a-Al2O3 covered by crystalline Pd
functional: DFT-r2SCAN
remark: a learned potential made the glass; this method failed its lab check
EWF: 5.325 eV

a-ZrO2 covered by largely disordered BaMo, interfacial oxygen 2 nm⁻²
functional: DFT-r2SCAN
remark: a learned potential made the glass; this method failed its lab check
EWF: 3.491 eV

a-Al2O3 covered by crystalline Hf3TaC4
functional: DFT-r2SCAN
remark: a learned potential made the glass; this method failed its lab check
EWF: 4.081 eV

a-ZrO2 covered by crystalline PdRu
functional: DFT-r2SCAN
remark: a learned potential made the glass; this method failed its lab check
EWF: 4.777 eV

largely disordered CdNi on amorphous ZrO2 with 4.5 O/nm² between them
functional: DFT-r2SCAN
remark: a learned potential made the glass; this method failed its lab check
EWF: 4.774 eV

a-ZrO2 covered by MoTa
functional: DFT-r2SCAN
remark: a learned potential made the glass; this method failed a lab check: effective work function on HfO₂
EWF: 3.946 eV

a-Al2O3 covered by crystalline Al3Mo, interfacial oxygen 7 nm⁻²
functional: DFT-r2SCAN
remark: a learned potential made the glass; this method failed its lab check
EWF: 3.480 eV

a-Al2O3 covered by Be3Au
functional: DFT-r2SCAN
remark: a learned potential made the glass; this method failed a lab check: effective work function on HfO₂
EWF: 3.983 eV

a-HfO2 covered by crystalline Rh, interfacial oxygen 7 nm⁻²
functional: DFT-r2SCAN
remark: a learned potential made the glass; this method failed its lab check
EWF: 5.847 eV

a-ZrO2 covered by crystalline TaZr, interfacial oxygen 4.5 nm⁻²
functional: DFT-r2SCAN
remark: a learned potential made the glass; this method failed its lab check
EWF: 3.598 eV

a-HfSiO4 covered by crystalline MoNbN2
functional: DFT-r2SCAN
remark: a learned potential made the glass; this method failed its lab check
EWF: 3.917 eV

a-Al2O3 covered by largely disordered LuPt, interfacial oxygen 4.5 nm⁻²
functional: DFT-r2SCAN
remark: a learned potential made the glass; this method failed its lab check
EWF: 3.803 eV